DFT results

| Compound | Case | Theory | Remark | Result |
|---|---|---|---|---|
| TiF4(a) + H(a) → TiF3(a) + HF(a) on Al3Ti(110) (Al-terminated) | - | optB88-vdW//rev-vdW-DF2 | this method puts whole depositions too far uphill | surface reaction energy ΔE, each adsorbate in its own cell 2.32 eV |
| bare m-HfO2(-111) surface | etch step SOCl2(g) → Cl (on 1 Hf) + SOCl (on 2 Hf and 1 O) (SOCl2 breaking its S-Cl bond), periodic surface cell, 1.31 nm² in area | RPBE//r2SCAN+rVV10 | not checked against measurements | reaction energy from the separated reactants to the product -1.14 eV |
| Ir(CH2CHCH2)(CO)3* + H* -> Ir(CO)3* + CH3CHCH2* on Al/Ir-terminated IrAl (110) | - | RPBE//rev-vdW-DF2 | this method puts whole depositions too far uphill | surface reaction energy ΔE, each adsorbate in its own cell -0.54 eV |
| bare TiN(100) | reaction triazole → C2H2N3* + H* (by N-H scission, on the surface's metal atoms; triazole = 1,2,4-triazole), 1.16 nm² cell | rev-vdW-DF2//r2SCAN+rVV10 | not checked against measurements | final-state energy with products adsorbed, relative to reactants at infinite separation -1.45 eV |
| reaction cyclo[C(CH(CH3)2)CHCHC(CH3)(O)CHCH]* → cymene* + O* on Ru(10-15) | cymene: p-cymene | RPBE//rev-vdW-DF2 | not checked against measurements | surface reaction energy ΔE, each adsorbate in its own cell -1.59 eV |
| the reaction WBr5* → WBr4* + Br* on W(110) | - | optB88-vdW//rev-vdW-DF2 | this method puts whole depositions too far uphill | surface reaction energy ΔE, each adsorbate in its own cell -1.11 eV |
| reaction Ni(iPr-dad)2* → Ni(CH3CH(CH3)NCHCNCH(CH3)CH3)(iPr-dad)* + H* on Si-terminated NiSi2(111) | iPr-dad: 1,4-diisopropyl-1,4-diazabutadiene | rev-vdW-DF2 | this method puts whole depositions too far uphill | surface reaction energy ΔE, each adsorbate in its own cell -2.12 eV |
| Ta(C2H5)Cl4* → Ta(C2H4)Cl4* + H* on the Al-terminated Al3Ta(110) surface | - | optB88-vdW//rev-vdW-DF2 | this method puts whole depositions too far uphill | surface reaction energy ΔE, each adsorbate in its own cell 0.32 eV |
| H/Si(110) (1 H on each first-layer Si) | reaction SiH3Me → SiH2Me* + H* (opening one of the surface's Si-Si bonds; SiH3Me = methylsilane), 1.25 nm² of surface per supercell | r2SCAN+rVV10 | not checked against measurements | final-state energy with products adsorbed, relative to reactants at infinite separation 0.85 eV |
| the reaction Al(CH3)2Cl* → Al(CH3)2* + Cl* on Al-terminated θ-CuAl2(001) | - | rev-vdW-DF2 | this method puts whole depositions too far uphill | surface reaction energy ΔE, each adsorbate in its own cell 0.34 eV |
| hydroxylated monoclinic ZrO2(-111), with 4.5 bridging OH per nm² | reaction Ru(tmm)(CO)3 → Ru(tmm)(CO)2* + CO (Ru(tmm)(CO)3 = tricarbonyl(trimethylenemethane)ruthenium) at a full inhibitor layer of aniline (bound by aniline + OH* → C6H6N* + H2O; 2.3 per nm²), 1.33 nm² cell | ωB97M-V//r2SCAN+rVV10 | not checked against measurements; other bonds change too | energy of the separated products relative to the separated reactants 0.21 eV |
| organosilicate glass (SiCOH) with 25% of its bridges as Si-CH2-Si (Si32C16O48H32 model) | reaction Si-O + H2 → Si-H + H-O of one molecule with one Si-O bond, one bond chosen for a low TS, 1.63 Å long, coordination 3 O + 1 C at the attacked Si and 2 Si at the leaving O, angle at that O 138° | rev-vdW-DF2 on r2SCAN+rVV10 geometries | the same calculation in r2SCAN+rVV10 missed its lab check on reaction energies; the glass is a bond-switching model | energy of reaction from the separated gas molecule and glass, negative when energetically favored 1.09 eV |